compound  symmetry  system  method  E_surf [J/m²]
monoclinic TaNb2Al9(100)  C2/m  4.3 Å film  r²SCAN  2.35